Calculated properties

## TaCr₈ (No. 139)
PET-OMat-S (machine-learned potential) results
volume: 12.3 Å³ per atom

## ordered NiGe₀.₅Si₀.₅ (No. 11), biaxial ε∥ = +2%, (001) plane
GGA-PBEsol results
volume: 12.7 Å³ per atom

## Sn₂Ge₂SSe₃ (No. 139), pressurized to 1 GPa
GAM results
volume: 26.4 Å³ per atom

## Mn₂GeAl (No. 123)
GGA-PBEsol results
volume: 12.1 Å³ per atom